DFT results

Within rev-vdW-DF2//r2SCAN+rVV10, a neutral Sn atom on Ge's site in Cl/Ge(110) (surface cell area 1.36 nm²) (remark: r2SCAN+rVV10 missed its lab check; includes the strain of a crowded layer) is found to have a segregation energy from the sixth atomic layer to the top atomic layer, negative if favourable of -0.18 eV, a segregation energy from the sixth atomic layer to the second atomic layer, negative if favourable of -0.11 eV, a segregation energy from the 6th to the 3rd atomic layer, negative if favorable of -0.07 eV and a fourth-layer segregation energy, referenced to the sixth layer, negative if favourable of -0.03 eV.

Within rev-vdW-DF2//r2SCAN+rVV10, a neutral Sb atom on As's site in bare InAs(110) (surface cell area 1.57 nm²) (remark: r2SCAN+rVV10 missed its lab check) is found to have a segregation energy from the sixth atomic layer to the top atomic layer, negative if favourable of -0.32 eV, a segregation energy from the sixth atomic layer to the second atomic layer, negative if favourable of -0.05 eV, a segregation energy from the 6th to the 3rd atomic layer, negative if favorable of -0.07 eV and a fourth-layer segregation energy, referenced to the sixth layer, negative if favourable of -0.01 eV.

A neutral B atom on Al's site in bare AlAs(110) (surface cell area 1.36 nm²) was studied in RPBE//r2SCAN+rVV10 (remark: r2SCAN+rVV10 missed its lab check), where its segregation energy from the sixth atomic layer to the top atomic layer, negative if favourable equals -0.26 eV, its segregation energy from the sixth atomic layer to the second atomic layer, negative if favourable equals -0.02 eV, its segregation energy from the 6th to the 3rd atomic layer, negative if favorable equals -0.07 eV and its fourth-layer segregation energy, referenced to the sixth layer, negative if favourable equals -0.02 eV.

Within HSE06-D3(BJ)//r2SCAN+rVV10, a neutral Pb atom on Ge's site in Cl/Ge(110) (surface cell area 1.36 nm²) (remark: r2SCAN+rVV10 missed its lab check; includes the strain of a crowded layer) is found to have a segregation energy from the sixth atomic layer to the top atomic layer, negative if favourable of 0.15 eV, a segregation energy from the sixth atomic layer to the second atomic layer, negative if favourable of -0.06 eV, a segregation energy from the 6th to the 3rd atomic layer, negative if favorable of -0.05 eV and a fourth-layer segregation energy, referenced to the sixth layer, negative if favourable of -0.04 eV.